Computed values

Formula; Space group; Case; Method; Net moment [μB/atom]; measured
Sr3Fe2O5I2; #139; -; DFT (PBE); 0.70; -
CaCu5-type LaCo5; -; (0001) biaxial strain, ε = +2%; DFT (PBEsol); 1.18; unstrained LaCo5 (CaCu5 type, P6/mmm): saturation moment per atom = 1.18 μB (4.2 K)
bcc Fe; Im-3m; -; DFT (PBEsol); 2.18; saturation moment per atom = 2.216 μB (extrapolated to 0 K)
Ce3Sn; #221; -; DFT (PBEsol); 0.48; -
MnFe6Co; P4/mmm; -; TPSS; 2.04; -
FeIrPt2; #225; -; PW91; 0.81; -
MnRu3; #166; in the unit cell of MnFe3; DFT (r2SCAN); 1.00; -
Ge2VSbTe5; #156; uniaxially strained by +0.5% along [11-20]; rev-vdW-DF2; 0.23; -